{"formula": "strontium peroxide", "sg": "Pna21", "xc": "PBEsol", "largest normal-mode wavenumber at the simulation cell's Brillouin-zone center [cm-1]": 884.2}
{"formula": "ordered CsSnBr2.5Cl0.5", "sg": "Pmc21", "xc": "HSE06", "largest normal-mode wavenumber at the simulation cell's Brillouin-zone center [cm-1]": 183.6}
{"formula": "FeIr3", "sg": "P4/mmm", "case": "+2.4% biaxial strain in the (110) plane", "xc": "PET-OMat-S (machine-learned potential)", "largest normal-mode wavenumber at the simulation cell's Brillouin-zone center [cm-1]": 205.7, "elastic strain energy [meV/atom]": 25.75, "mean in-plane stress σ∥ (positive = tensile) [GPa]": 12.21}
{"formula": "Ba6O8Zr", "sg": "Fm-3m", "xc": "r2SCAN+D3(BJ)", "largest normal-mode wavenumber at the simulation cell's Brillouin-zone center [cm-1]": 547.4}
{"formula": "TaNi2", "sg": "I4/mmm", "xc": "MACE-MPA-0 (machine-learned potential)", "largest normal-mode wavenumber at the simulation cell's Brillouin-zone center [cm-1]": 214.9}
{"formula": "Ca4ClF7", "sg": "Pm", "xc": "r2SCAN", "largest normal-mode wavenumber at the simulation cell's Brillouin-zone center [cm-1]": 422.9}
{"formula": "BaO6Sr2Zn3", "sg": "C2", "xc": "r2SCAN", "largest normal-mode wavenumber at the simulation cell's Brillouin-zone center [cm-1]": 641.1, "mixing energy relative to BaZnO2 and SrZnO2 in the P3121 structure [meV/atom]": 1.478}
{"formula": "O8PdPtRu2", "sg": "Immm", "xc": "HISS", "largest normal-mode wavenumber at the simulation cell's Brillouin-zone center [cm-1]": 833.5}
{"formula": "CdSe3Zn2", "sg": "Cmc21", "xc": "PBEsol", "largest normal-mode wavenumber at the simulation cell's Brillouin-zone center [cm-1]": 219.6, "mixing energy relative to CdSe and ZnSe in the P63mc structure [meV/atom]": 2.152}
{"formula": "beryllium fluoride", "sg": "I-42d", "xc": "PBEsol", "largest normal-mode wavenumber at the simulation cell's Brillouin-zone center [cm-1]": 799.6}
{"formula": "LiSc2", "sg": "P21/m", "xc": "SevenNet-l3i5 (machine-learned potential)", "largest normal-mode wavenumber at the simulation cell's Brillouin-zone center [cm-1]": 339.4}
{"formula": "Zn2OS", "sg": "Pmmn", "xc": "SevenNet-0 (machine-learned potential)", "largest normal-mode wavenumber at the simulation cell's Brillouin-zone center [cm-1]": 477.6}
{"formula": "AlGaIn4NP5", "sg": "Cm", "xc": "PET-MAD-S 1.6 (machine-learned potential)", "largest normal-mode wavenumber at the simulation cell's Brillouin-zone center [cm-1]": 489.5}
{"formula": "indium germanate", "sg": "P21/c", "xc": "r2SCAN", "largest normal-mode wavenumber at the simulation cell's Brillouin-zone center [cm-1]": 1059}
{"formula": "ordered Cd0.75Zn0.25Te0.25S0.75", "sg": "Pmm2", "xc": "r2SCAN", "largest normal-mode wavenumber at the simulation cell's Brillouin-zone center [cm-1]": 286.5, "mixing energy relative to Cd3ZnS4 and Cd3ZnTe4 in the Pmm2 structure [meV/atom]": 22.60}
{"formula": "In2TeSe", "sg": "P1", "xc": "LDA", "largest normal-mode wavenumber at the simulation cell's Brillouin-zone center [cm-1]": 201.9}
{"formula": "NiPtF6", "sg": "R-3", "xc": "PET-OMat-S (machine-learned potential)", "largest normal-mode wavenumber at the simulation cell's Brillouin-zone center [cm-1]": 589.4}
{"formula": "SnGeO2", "sg": "P21", "xc": "LDA", "largest normal-mode wavenumber at the simulation cell's Brillouin-zone center [cm-1]": 500.3, "mixing energy relative to SnO and GeO in the P213 structure [meV/atom]": -6.076}
{"formula": "MnNa2S4Sn", "sg": "I-4", "case": "(001) plane strained biaxially by +3%, remaining dimensions unchanged", "xc": "r2SCAN", "largest normal-mode wavenumber at the simulation cell's Brillouin-zone center [cm-1]": 346.4, "maximum spin magnetic moment on a single atom [Bohr magnetons]": 4.378, "elastic strain energy [meV/atom]": 11.43, "mean in-plane stress σ∥ (positive = tensile) [GPa]": 2.230}
{"formula": "Pt4Ru2ScZr5", "sg": "I4mm", "xc": "MACE-MPA-0 (machine-learned potential)", "largest normal-mode wavenumber at the simulation cell's Brillouin-zone center [cm-1]": 218.6, "mixing energy relative to Sc3RuPt2 and Zr3RuPt2 in the P4/mmm structure [meV/atom]": -6.003}
{"formula": "Hf3ZrO8", "sg": "I-42m", "xc": "r2SCAN", "largest normal-mode wavenumber at the simulation cell's Brillouin-zone center [cm-1]": 726.4, "mixing energy relative to HfO2 and ZrO2 in the P42/nmc structure [meV/atom]": 0.843}
{"formula": "FeInRh2", "sg": "R-3m", "case": "+2% (0001) biaxial strain", "xc": "SevenNet-0 (machine-learned potential)", "remark": "not the ground state", "largest normal-mode wavenumber at the simulation cell's Brillouin-zone center [cm-1]": 188.8, "elastic strain energy [meV/atom]": 7.887, "mean in-plane stress σ∥ (positive = tensile) [GPa]": 4.154}
{"formula": "Na2AlGaSe4", "sg": "I-42m", "xc": "WC", "largest normal-mode wavenumber at the simulation cell's Brillouin-zone center [cm-1]": 368.0}
{"formula": "ordered Zn2Sn0.5Si0.5O4", "sg": "I-4", "xc": "HSE06", "largest normal-mode wavenumber at the simulation cell's Brillouin-zone center [cm-1]": 867.4}